Calculated properties

r2SCAN+rVV10 run on single-silanol-terminated (101) surface of α-cristobalite SiO2 with a hydroxyl density of 4.9 nm⁻², etch step (*O)2SiF2 + NH3(g) → (*O)SiF2(NH2) + *OH (NH3 breaking the Si-O back bond; once the site has reacted with 1 HF), 1.63 nm² cell finished: product Si-N bond length (new bond) = 1.68 Å, product O-H bond length (new bond) = 0.96 Å
r2SCAN+rVV10 run on non-crystalline Si3N4 with 4.3 surface NH2 and 4.3 surface NH per square nanometer, reaction N-H* + Si2H6 → N-SiH2(SiH3)* + H2, 1.16 nm² cell (remark: its edge-sharing tetrahedra may be unusually reactive; one patch of a glass that a learned potential made; the slab has a lower form) finished: product-state length of the newly formed Si–N bond = 1.72 Å, product-state length of the newly formed H–N bond = 1.01 Å